Calculated properties

BiCl [C2/m, monoclinic], neutral V_Cl center (site 2 of 2), supercell of 24 atoms, under chlorine-rich conditions / rVV10 (remark: doubtful) / energy of formation 2.45 eV
hcp Li [P6_3/mmc, hexagonal], W_Li center, on 1 of 48 sublattice sites / BLYP / electronic density of states near the Fermi level (within about 0.4 eV) 0.507 states/eV per atom
TaPtSe4 [P-3m1, trigonal], I_Se center (next to 3 Pt), on 1 of 16 sublattice sites / rev-vdW-DF2 / electronic density of states near the Fermi level (within about 0.4 eV) 0.441 states/eV per atom
(10-10) ordered Mg0.5Zn0.5O surface [R-3m, rhombohedral], 4.4 Å thick / SevenNet-l3i5 (machine-learned potential) / surface energy 1.65 J m-2
HfPtSi [Pnma, orthorhombic], Al_Si center, on 1 of 8 sublattice sites / GGA-PBE / unit cell dimension a 6.604 Å / b-axis length 3.914 Å / unit-cell edge length c 7.589 Å / average distance from the impurity site to the 9 nearest atoms 2.694 Å / volume change per atom 0.735 %
ordered SnSe0.5S1.5 [P-3m1, trigonal], two-dimensional crystal, thickness 1 layer / LDA / E_vac − E_CBM 5.55 eV
In2GaAlN4 [I-42m], neutral Ga vacancy, 32-atom cell, from the pure elements / GGA-PBE / energy of formation 6.45 eV
ordered HgS0.2Se0.4Te0.4 [R3m, rhombohedral] / Stillinger-Weber (force field) / elastic modulus C44 15.60 GPa